Calculated properties

Q: What does r²SCAN+rVV10 give for the reaction Hf(NEtMe)4 → Hf(NEtMe)3* + NEtMe* (opening one of the surface's Si-Si bonds; Hf(NEtMe)4 = tetrakis(ethylmethylamido)hafnium) on Si(100)-(2×1), with one Cl on each dimer atom (1.18 nm² cell) (remark: this method missed its lab check on barriers; a higher saddle may lie on the way; a lower path may exist; crowded by its periodic images)?
A: The transition-state energy (relative to the separated reactants) is 2.45 eV.

Q: What does transition-state theory on optB88-vdW//r²SCAN+rVV10 give for Mo(CO)6 adsorbed on a full inhibitor layer of isopropanol (bound by iPrOH → C3H7O* + ½ H2; 5.0 per nm²) on bare TiN(100) (1.78 nm² cell, gas at 10 Pa) (remark: not checked against measurements; its electronic state is in doubt; with estimated vibrations)?
A: The log10 of the equilibrium fractional coverage by the intact molecule, ignoring reactions (250 °C) is -8.2.

Task: estimate the transition-state theory on optB88-vdW//r²SCAN+rVV10 result for the reaction MoO2(acac)2 → MoO(acac)2* + O* (MoO2(acac)2 = bis(acetylacetonato)dioxomolybdenum) at a full inhibitor layer of aniline (bound by aniline → C6H6N* + ½ H2; 2.7 per nm²) on W (110), bare (10 Pa gas pressure, 1.48 nm² cell) (remark: not checked against measurements; a higher saddle may lie on the way; from a constrained structure, not a true saddle; with estimated vibrations).
Answer: Arrhenius activation energy of the reaction from the adsorbed state (250 °C) 0.67 eV, log10 of the rate constant of the reaction from the adsorbed state in s⁻¹ (250 °C) 7.0, log10 of the reverse rate constant in s⁻¹ (250 °C) 7.5 and log10 of the forward rate per site in s⁻¹, ignoring the reverse reaction (250 °C) 4.1

Task: estimate the transition-state theory on r²SCAN+rVV10 result for the reaction WCl5 → WCl4* + Cl* on bare Mo(110) (1.12 nm² cell, gas at 10 Pa) (remark: this method missed its lab check on sticking probabilities; a lower path may exist; a structure isn't fully relaxed; with estimated vibrations).
Answer: log10 of the prefactor of the reaction from the adsorbed state in s⁻¹ (250 °C) 12.2 and log10 of the rate constant of the reaction from the adsorbed state in s⁻¹ (250 °C) 11.5

Task: estimate the transition-state theory on r²SCAN+rVV10 result for the reaction O-H* + HfCl4 → O-HfCl3* + HCl at a full inhibitor layer of pinacolborane (bound by HBpin + H* → BC6H12O2* + H2; 3.3 per nm²), less one molecule per cell, on amorphous HfO2 with 6.7 OH per nm² (1.19 nm² cell, gas at 10 Pa) (remark: not checked against measurements; from a constrained structure, not a true saddle; one patch of a glass that a learned potential made; the rate leaves out the wait in a deeper state, so may be far too fast; the top may be a constrained point on the way into the layer; with estimated vibrations).
Answer: log10 of the prefactor of the reaction from the adsorbed state in s⁻¹ (250 °C) 12.5, log10 of the rate constant of the reaction from the adsorbed state in s⁻¹ (250 °C) 12.7, log10 of the reverse rate constant in s⁻¹ (250 °C) 7.8 and log10 of the reaction probability per collision (250 °C) -0.1

Task: estimate the optB88-vdW//r²SCAN+rVV10 result for the reaction Ge-H* + aniline → Ge-NHPh* + H2 on H-terminated Ge(100)-(2×1), one H per surface dimer atom (in-plane cell area 1.28 nm²) (remark: r2SCAN+rVV10 missed its lab check on barriers; a lower path may exist).
Answer: activation barrier (from the adsorbed state) 1.96 eV and transition-state energy (relative to the separated reactants) 1.47 eV

Q: What does transition-state theory on optB88-vdW//r²SCAN+rVV10 give for the reaction Hf(NMe2)4 → Hf(NMe2)3* + NMe2* (Hf(NMe2)4 = tetrakis(dimethylamido)hafnium) at a full inhibitor layer of (dimethylamino)trimethylsilane (bound by SiMe3(NMe2) → SiC3H9* + C2H6N*; 1.3 per nm²), less one molecule per cell, on bare (001) face of TiSi2 in the C54 structure (Strukturbericht notation) (10 Pa gas pressure, 1.57 nm² cell) (remark: not checked against measurements; the product can fall back, so it assumes a further step that takes 1 s; the slab has a lower form; with estimated vibrations)?
A: The log10 of the net rate per site in s⁻¹, ignoring competing reactions (150 °C) is -2.2, the log10 of the net rate per site in s⁻¹, ignoring competing reactions (250 °C) is -1.5 and the log10 of the net rate per site in s⁻¹, ignoring competing reactions (350 °C) is -1.1.

Q: What does transition-state theory on rev-vdW-DF2//r²SCAN+rVV10 give for the reaction Hf(NMe2)4 → Hf(NMe2)3* + NMe2* (Hf(NMe2)4 = tetrakis(dimethylamido)hafnium) at a full inhibitor layer of (dimethylamino)trimethylsilane (bound by SiMe3(NMe2) → SiC5H14N* + ½ H2; 2.2 per nm²) on bare Ru(10-10) (0.92 nm² cell, gas at 10 Pa) (remark: not checked against measurements; an unconfirmed saddle; crowded by its periodic images; its electronic state is in doubt; r2SCAN+rVV10's magnetism here may be an artefact; the inhibitors move aside, over an unknown barrier; with estimated vibrations)?
A: The log10 of the rate constant of the reaction from the adsorbed state in s⁻¹ (250 °C) is -13.0.

Q: What does HSE06-D3(BJ)//r²SCAN+rVV10 give for the reaction ZnEt2 → ZnEt* + Et* (ZnEt2 = diethylzinc) on amorphous Al2O3 with 7.2 OH per nm² (1.11 nm² cell) (remark: r2SCAN+rVV10 missed its lab check on barriers; an approximate top, which may be no true saddle; one patch of a glass that a learned potential made; other bonds change too; the slab has a lower form)?
A: The transition-state energy (relative to the separated reactants) is -0.05 eV.

Q: What does transition-state theory on r²SCAN+rVV10 give for the reaction O-H* + Hf(NMe2)4 → O-Hf(NMe2)3* + HNMe2 (Hf(NMe2)4 = tetrakis(dimethylamido)hafnium) at a full inhibitor layer of (dimethylamino)dimethyl(octyl)silane (bound by SiMe2(nOct)(NMe2) + H* → SiC10H23* + C2H7N; 2.8 per nm²), less one molecule per cell, on a-SiO2 (4.1 OH/nm²) (10 Pa gas pressure, 1.45 nm² cell) (remark: not checked against measurements; one patch of a glass that a learned potential made; the reference layer relaxed to a lower form; the slab has a lower form; with estimated vibrations)?
A: The log10 of the net rate per site in s⁻¹, ignoring competing reactions (150 °C) is -4.3, the log10 of the net rate per site in s⁻¹, ignoring competing reactions (250 °C) is -4.7 and the log10 of the net rate per site in s⁻¹, ignoring competing reactions (350 °C) is -4.9.

Q: What does transition-state theory on r²SCAN+rVV10 give for the reaction [C4H12NSi]* + Hf(NMe2)4 → NMe2* + [C4H12NSi]Hf(NMe2)3* (Hf(NMe2)4 = tetrakis(dimethylamido)hafnium) at a full inhibitor layer of bis(dimethylamino)dimethylsilane (bound by SiMe2(NMe2)2 → SiC4H12N* + C2H6N*; 1.3 per nm²) on bare TaN(100), cubic phase, distorted (10 Pa gas pressure, 1.54 nm² cell) (remark: not checked against measurements; from a constrained structure, not a true saddle; its electronic state is in doubt; the final products' energy is unknown; the ideal slab's distortion is peculiar to this cell; with estimated vibrations)?
A: The log10 of the net rate per site in s⁻¹, ignoring competing reactions (150 °C) is -37.1, the log10 of the net rate per site in s⁻¹, ignoring competing reactions (250 °C) is -31.6 and the log10 of the net rate per site in s⁻¹, ignoring competing reactions (350 °C) is -27.9.

Q: What does r²SCAN+rVV10 give for the reaction O-H* + Hf(NMe2)4 → O-Hf(NMe2)3* + HNMe2 (Hf(NMe2)4 = tetrakis(dimethylamido)hafnium) at a full inhibitor layer of (dimethylamino)trimethylsilane (bound by SiMe3(NMe2) + H* → SiC3H9* + C2H7N; 2.8 per nm²) on wurtzite CoO(0001) with 5.7 bridging OH per nm² (a model of cobalt's native oxide) (1.40 nm² cell) (remark: not checked against measurements; a product has no bond to the surface, and might desorb; a surface atom is drawn up, over an unknown barrier)?
A: The reaction energy (from the separated reactants to the adsorbed products) is 1.19 eV and the reaction energy (from the separated reactants to the separated products) is 1.74 eV.

Task: estimate the transition-state theory on r²SCAN+rVV10 result for the reaction Ru(tmm)(CO)3 → Ru(tmm)(CO)2* + CO (Ru(tmm)(CO)3 = tricarbonyl(trimethylenemethane)ruthenium) at a full inhibitor layer of 3-hexyne (bound by hexyne + H* → C6H11*; 2.7 per nm²) on a-MoO3 with 4.1 OH/nm² (Mo native oxide model) (10 Pa gas pressure, 1.46 nm² cell) (remark: not checked against measurements; an unconfirmed saddle; one patch of a glass that a learned potential made; with estimated vibrations).
Answer: log10 of the net rate per site in s⁻¹, ignoring competing reactions (250 °C) -13.8 and log10 of the net rate per site in s⁻¹, ignoring competing reactions (350 °C) -11.5

Q: What does optB88-vdW//r²SCAN+rVV10 give for the reaction AlMe3 → AlMe2* + Me* (AlMe3 = trimethylaluminium) on model Ru native oxide: disordered RuO2 overlayer on Ru(0001), 3.8 OH per nm² (in-plane cell area 1.57 nm²) (remark: not checked against measurements; its electronic state is in doubt; one patch of a glass that a learned potential made)?
A: The reaction energy (from the separated reactants to the adsorbed products) is -2.31 eV.

Task: estimate the ωB97M-V//r²SCAN+rVV10 result for tricarbonyl(trimethylenemethane)ruthenium adsorbed on 4H-SiC(0001) surface with each outermost Si atom capped by a single H (in-plane cell area 0.98 nm²) (remark: not checked against measurements; on the hexagonally stacked one of this polytype's two terraces).
Answer: molecular adsorption energy (negative if bound) -0.42 eV

Task: estimate the transition-state theory on HSE06-D3(BJ)//r²SCAN+rVV10 result for the reaction Si-H* + Ru(dmbd)(CO)3 → Si-Ru(CO)3(dmbd·H)* (Ru(dmbd)(CO)3 = tricarbonyl(2,3-dimethylbutadiene)ruthenium) on β-Si3N4(0001) with 6.0 Si-H and 6.0 NH per nm² (1.50 nm² cell, gas at 10 Pa) (remark: r2SCAN+rVV10 missed its lab check on sticking probabilities; with estimated vibrations).
Answer: log10 of the rate constant of the reaction from the adsorbed state in s⁻¹ (250 °C) -4.1

Q: What does transition-state theory on rev-vdW-DF2//r²SCAN+rVV10 (no better than guessing on published processes) give for the initial uptake of MoCl5 with no inhibitor on bare Mo(110) versus 4H-SiC(0001), with one H on each top Si atom (partial pressure of the precursor: 10 Pa) (remark: this method missed its lab check on sticking probabilities; first steps on ideal surfaces, not a film's selectivity; the limits are for a further step that takes 1 s or no time; this approach missed its lab check on selectivity; uptake on H-terminated SiC is rough; uptake on Mo(110) may be too high)?
A: The lower limit of log10 of the uptake rate on Mo(110) over that on H-terminated SiC (250 °C) is 15.4, the lower limit of log10 of the uptake rate on Mo(110) over that on H-terminated SiC (400 °C) is 13.0, the lower limit of log10 of the uptake rate on Mo(110) over that on H-terminated SiC (550 °C) is 11.4, the upper limit of log10 of the uptake rate on Mo(110) over that on H-terminated SiC (250 °C) is 21.9, the upper limit of log10 of the uptake rate on Mo(110) over that on H-terminated SiC (400 °C) is 18.0 and the upper limit of log10 of the uptake rate on Mo(110) over that on H-terminated SiC (550 °C) is 15.5.

Q: What does transition-state theory on optB88-vdW//r²SCAN+rVV10 (no better than guessing on published processes) give for the initial uptake of tricarbonyl(trimethylenemethane)ruthenium with no inhibitor on bare Ru(0001) versus α-cristobalite SiO2(101) with 4.9 OCH3 per nm² (partial pressure of the precursor: 10 Pa) (remark: r2SCAN+rVV10 missed its lab check on sticking probabilities; first steps on ideal surfaces, not a film's selectivity; this approach missed its lab check on selectivity; uptake on Ru(0001) may be too high)?
A: The log10 of the uptake rate on Ru(0001) over that on methoxylated cristobalite (150 °C) is 18.1, the log10 of the uptake rate on Ru(0001) over that on methoxylated cristobalite (250 °C) is 15.4 and the log10 of the uptake rate on Ru(0001) over that on methoxylated cristobalite (350 °C) is 13.6.

Task: estimate the transition-state theory on rev-vdW-DF2//r²SCAN+rVV10 result for the reaction MoCl5 → MoCl4* + Cl* at a full inhibitor layer of butanal (bound by butanal + H* → C4H9O*; 3.0 per nm²), less one molecule per cell, on hydroxylated m-ZrO2(-111) surface (4.5 bridging OH/nm²) (10 Pa gas pressure, 1.33 nm² cell) (remark: not checked against measurements; an unconfirmed saddle; the true top may be higher; with estimated vibrations).
Answer: log10 of the reaction probability per collision (400 °C) 0.0

Q: What does RPBE//r²SCAN+rVV10 give for the reaction Hf(MeCp)2Me(OMe) → Hf(MeCp)2(OMe)* + Me* (Hf(MeCp)2Me(OMe) = methoxo(methyl)bis(methylcyclopentadienyl)hafnium) on Pt (111), bare (in-plane cell area 1.07 nm²) (remark: r2SCAN+rVV10 missed its lab check on barriers; a higher saddle may lie on the way; an approximate top, which may be no true saddle; its electronic state is in doubt; the saddle may be that of another motion)?
A: The activation barrier (from the adsorbed state) is 0.90 eV and the transition-state energy (relative to the separated reactants) is 0.89 eV.

Task: estimate the transition-state theory on rev-vdW-DF2//r²SCAN+rVV10 result for the reaction Si-H* + MoF6 → Si-MoF5* + HF on Si0.5Ge0.5(100)-(2×1), with one H on each dimer atom (1.22 nm² cell, gas at 10 Pa) (remark: this method missed its lab check on sticking probabilities; a higher saddle may lie on the way; a structure isn't fully relaxed; an electron probably moves on adsorption; one random arrangement of the alloy; with estimated vibrations).
Answer: log10 of the rate constant of the reaction from the adsorbed state in s⁻¹ (250 °C) 0.2

Task: estimate the r²SCAN+rVV10 result for tricarbonyl(1,3-cyclohexadiene)ruthenium adsorbed on amorphous WO3 with an OH density of 4.1 nm⁻², as a model of native W oxide (in-plane cell area 1.46 nm²) (remark: one patch of a glass that a learned potential made).
Answer: shortest distance from the molecule's O to the surface's H 1.93 Å and net Bader charge of the adsorbed molecule 0.03 e

Q: What does transition-state theory on rev-vdW-DF2//r²SCAN+rVV10 give for the reaction AlH3(NMe3) → AlH3* + NMe3* (AlH3(NMe3) = trihydrido(trimethylamine)aluminium) at a full inhibitor layer of butanethiol (bound by BuSH → C4H9S* + ½ H2; 6.1 per nm²), less one molecule per cell, on bare Cu(111) (1.48 nm² cell, gas at 10 Pa) (remark: not checked against measurements; a by-product's leaving isn't counted; a higher saddle may lie on the way; from a constrained structure, not a true saddle; other bonds change too; the product can fall back, so it assumes a further step that takes 1 s; the top may be a constrained point on the way into the layer; with estimated vibrations)?
A: The log10 of the net rate per site in s⁻¹, ignoring competing reactions (150 °C) is -6.2, the log10 of the net rate per site in s⁻¹, ignoring competing reactions (250 °C) is -7.5 and the log10 of the net rate per site in s⁻¹, ignoring competing reactions (350 °C) is -8.4.